DFT results

According to Boltzmann equation in r²SCAN, with Te's mass set to 70, AsCuGa2Te2 in I-4m2 (temperature: 300, mass of: Te, mass: 70.0) has a wave-like tunneling fraction of the lattice thermal conductivity at room temperature from the Boltzmann transport equation in r2SCAN with the mass of one element altered of 0.98 %, a Γ_4ph/Γ_total of heat-carrying phonons at room temperature (r2SCAN, BTE, mass of one element changed) of 10.6 %, a Λ50 at room temperature (phonon BTE, r2SCAN, mass of one element changed) of 212.2 nm, a lattice thermal conductivity along the a axis at room temperature from the Boltzmann transport equation in r2SCAN with the atomic mass of one element changed of 14.79 W/(m K), a b-axis lattice thermal conductivity at room temperature (BTE, r2SCAN) with the atomic mass of one element changed of 14.79 W/(m K) and a r²SCAN Boltzmann transport lattice thermal conductivity κ_lat along c at room temperature with an artificial mass for one element of 10.04 W/(m K).
According to r²SCAN with the coupling to phonons, Pd4Ga3Ge in R3 has an electronic heat capacity coefficient calculated with r2SCAN, after any correction for spin-orbit interaction of 4.54 mJ/(mol K²).
According to r²SCAN+rVV10, GeSb3Te6 (0001) in R3 has a surface energy σ of 0.3 J/m^2.
At the r2SCAN level, K4O5Os (010) in C2 (remark: may be polar) shows a surface energy σ of 0.4 J/m^2.
According to r2SCAN, MgO4Ru in P2/c has a formation energy per atom of -1.6 eV atom⁻¹.
According to r2SCAN, K2NiF4-type Ba2O4Zr (remark: without LO-TO splitting) has a highest-frequency Γ mode without LO–TO splitting of 533 cm^-1.
At the r²SCAN+U level, FeMnO3 in Ibca shows a mean atomic volume of 11 Å³ per atom.
According to r²SCAN+rVV10, Co3InSn2 in P6/mmm has a mean atomic volume of 17 Å³ per atom.
At the Boltzmann equation in the hybrid HSE06 level, wurtsalt N2ZnZr in P3m1 shows a κC/(κP + κC) at room temperature (phonon BTE, HSE06) of 2.48 %, a ratio of maximum to minimum directional lattice thermal conductivity at room temperature from the Boltzmann transport equation with HSE06 of 1.07, a κL along the lowest-κ direction at room temperature (HSE06, BTE) of 8.87 W/(m K), a mean phonon Γ/ω (HSE06, 300 K) of 3.0 % and a direction-averaged lattice thermal conductivity κ_lat at room temperature from the HSE06 phonon BTE of 9.27 W/(m K).
At the PBEsol level, NSc2Zn in P63/mmc (wavelength: 633, thickness: 10) shows a ΔR between polarizations at 633 nm of 1 points and a color coordinate difference a* − b* of -5.4.
According to Boltzmann equation in r²SCAN, Ga2OSc4 in I4/mmm has an off-diagonal fraction κOD/κL at room temperature (BTE, r2SCAN) of 2.28 % and a mode-averaged phonon linewidth normalized by frequency at room temperature with the r2SCAN meta-GGA of 1.3 %.
According to r²SCAN+rVV10, AsSeS in C2/m has a formation energy per atom of 0.0 eV atom⁻¹.